Computed values

Task: estimate the PBEsol+DMFT result for a neutral zinc-site vacancy (site 3 of 3) in HfFe6Zn6 (C2/m) (26-atom simulation cell).
Answer: maximum long-time d-shell magnetic moment in the paramagnetic phase 1.794 Bohr magnetons and maximum equal-time d-shell moment 2.318 Bohr magnetons

Task: estimate the PBEsol+DMFT result for the (111) surface of Ti6Sn2O (Fm-3m) (14.3 Å film).
Answer: maximum long-time d-shell magnetic moment in the paramagnetic phase 0.537 Bohr magnetons, maximum equal-time d-shell moment 1.728 Bohr magnetons and QP mass enhancement 1.437

Task: estimate the PBEsol+DMFT result for the (010) TiW2NbO8 surface (Cmm2) (6.9 Å slab).
Answer: maximum long-time d-shell magnetic moment in the paramagnetic phase 0.160 Bohr magnetons, maximum equal-time d-shell moment 1.453 Bohr magnetons and QP mass enhancement 1.049

Task: estimate the PBEsol+DMFT result for LiMoOsAl (F-43m).
Answer: maximum long-time d-shell magnetic moment in the paramagnetic phase 0.027 Bohr magnetons, maximum equal-time d-shell moment 1.745 Bohr magnetons and QP mass enhancement 1.059

Task: estimate the PBEsol+DMFT result for MnAu2Al (P4/mmm) (remark: not the ground state).
Answer: maximum long-time d-shell magnetic moment in the paramagnetic phase 3.710 Bohr magnetons and maximum equal-time d-shell moment 3.810 Bohr magnetons

Q: What does PBEsol+DMFT give for RhNi3Se8 (P-3m1)?
A: The maximum long-time d-shell magnetic moment in the paramagnetic phase is 0.060 Bohr magnetons, the maximum equal-time d-shell moment is 1.206 Bohr magnetons and the QP mass enhancement is 1.116.

Task: estimate the PBEsol+DMFT result for a nanosheet of V2Te3 (C2/m) (1L).
Answer: maximum long-time d-shell magnetic moment in the paramagnetic phase 0.497 Bohr magnetons, maximum equal-time d-shell moment 1.977 Bohr magnetons and QP mass enhancement 1.426

Q: What does PBEsol+DMFT give for substitutional tantalum on the niobium site (site 3 of 4) in Nb4V3C2N5 (Imm2) (with 25% tantalum) (remark: doubtful: the run may have ended in a false, metastable or unconverged electronic or spin state)?
A: The maximum long-time d-shell magnetic moment in the paramagnetic phase is 1.951 Bohr magnetons and the maximum equal-time d-shell moment is 2.431 Bohr magnetons.

Task: estimate the PBEsol+DMFT result for RhCr3S6 (R-3).
Answer: maximum long-time d-shell magnetic moment in the paramagnetic phase 2.868 Bohr magnetons and maximum equal-time d-shell moment 3.147 Bohr magnetons

Task: estimate the PBEsol+DMFT result for O substituting for N (site 5 of 8) in Hf3Zr2V3N8 (R3m) (12.5% O).
Answer: maximum long-time d-shell magnetic moment in the paramagnetic phase 1.843 Bohr magnetons and maximum equal-time d-shell moment 2.382 Bohr magnetons

Q: What does PBEsol+DMFT give for YFe6Si6 (P6/mmm)?
A: The maximum long-time d-shell magnetic moment in the paramagnetic phase is 0.926 Bohr magnetons and the maximum equal-time d-shell moment is 1.901 Bohr magnetons.

Task: estimate the PBEsol+DMFT result for La3MnGaSe7 (P63) (remark: not the ground state).
Answer: maximum long-time d-shell magnetic moment in the paramagnetic phase 4.742 Bohr magnetons and maximum equal-time d-shell moment 4.770 Bohr magnetons

Q: What does PBEsol+DMFT give for the (001) CrCo surface (Pmma) (17.2 Å slab)?
A: The maximum long-time d-shell magnetic moment in the paramagnetic phase is 1.465 Bohr magnetons, the maximum equal-time d-shell moment is 2.591 Bohr magnetons and the QP mass enhancement is 1.703.

Q: What does PBEsol+DMFT give for substitutional silicon on the aluminum site (next to 6 Al, 6 Cu and 2 Ni) in Ir2NiCu2Al5 (Amm2) (sublattice concentration 1/20)?
A: The maximum long-time d-shell magnetic moment in the paramagnetic phase is 0.039 Bohr magnetons and the maximum equal-time d-shell moment is 0.926 Bohr magnetons.

Q: What does PBEsol+DMFT give for the (110) Ti5Mn4Cu surface (P4/mmm) (4.2 Å slab)?
A: The maximum long-time d-shell magnetic moment in the paramagnetic phase is 1.515 Bohr magnetons, the maximum equal-time d-shell moment is 2.448 Bohr magnetons and the QP mass enhancement is 2.080.

Task: estimate the PBEsol+DMFT result for substitutional tin on the nickel site in tetrataenite (NiFe) (with 25% tin).
Answer: maximum long-time d-shell magnetic moment in the paramagnetic phase 1.989 Bohr magnetons and maximum equal-time d-shell moment 2.429 Bohr magnetons

Q: What does PBEsol+DMFT give for neutral interstitial arsenic in TlMnAsI6 (P312) (27-atom simulation cell)?
A: The maximum long-time d-shell magnetic moment in the paramagnetic phase is 4.858 Bohr magnetons and the maximum equal-time d-shell moment is 4.872 Bohr magnetons.

Q: What does PBEsol+DMFT give for a neutral Fe vacancy (next to 8 Fe) in Fe5GaAl2 (I4/mmm) (32-atom cell)?
A: The maximum long-time d-shell magnetic moment in the paramagnetic phase is 2.147 Bohr magnetons and the maximum equal-time d-shell moment is 2.503 Bohr magnetons.

Q: What does PBEsol+DMFT give for substitutional zirconium on the hafnium site in Hf2MnCo3 (P63/mmc) (sublattice concentration 1/12) (remark: not the ground state)?
A: The maximum long-time d-shell magnetic moment in the paramagnetic phase is 1.823 Bohr magnetons and the maximum equal-time d-shell moment is 2.631 Bohr magnetons.

Q: What does PBEsol+DMFT give for MnB (Cmcm)?
A: The maximum long-time d-shell magnetic moment in the paramagnetic phase is 1.263 Bohr magnetons, the maximum equal-time d-shell moment is 2.245 Bohr magnetons and the QP mass enhancement is 3.098.

Q: What does PBEsol+DMFT give for Mo3VS3Se5 (P3m1)?
A: The maximum long-time d-shell magnetic moment in the paramagnetic phase is 0.554 Bohr magnetons and the maximum equal-time d-shell moment is 1.839 Bohr magnetons.

Task: estimate the PBEsol+DMFT result for NiAgCu4 (P-3m1).
Answer: maximum long-time d-shell magnetic moment in the paramagnetic phase 0.250 Bohr magnetons, maximum equal-time d-shell moment 1.011 Bohr magnetons and QP mass enhancement 1.608

Q: What does PBEsol+DMFT give for substitutional gold on the manganese site in Mg2MnO3 (Immm) (sublattice concentration 1/6)?
A: The maximum long-time d-shell magnetic moment in the paramagnetic phase is 4.836 Bohr magnetons and the maximum equal-time d-shell moment is 4.851 Bohr magnetons.

Q: What does PBEsol+DMFT give for the (110) VMnCoSi surface (F-43m) (4.0 Å slab)?
A: The maximum long-time d-shell magnetic moment in the paramagnetic phase is 0.840 Bohr magnetons, the maximum equal-time d-shell moment is 2.164 Bohr magnetons and the QP mass enhancement is 1.668.